rev-vdW-DF2 predicts that the reaction CH2CC* + O* → CHCC* + OH* on Ru(0001) (remark: not checked against measurements) has a ΔE of reaction with adsorbates at infinite separation of 0.72 eV.
optB88-vdW//r2SCAN+rVV10 gives the reaction SiH3(NiPr2) → SiH2(NiPr2)* + H* (SiH3(NiPr2) = (diisopropylamino)silane) at a full inhibitor layer of aniline (bound by aniline → C6H6N* + ½ H2; 2.6 per nm²), less one molecule per cell, on bare Mo(110) (1.54 nm² cell) (remark: not checked against measurements; other bonds change too) a ΔE_rxn (separated reactants → adsorbed products) of -3.69 eV.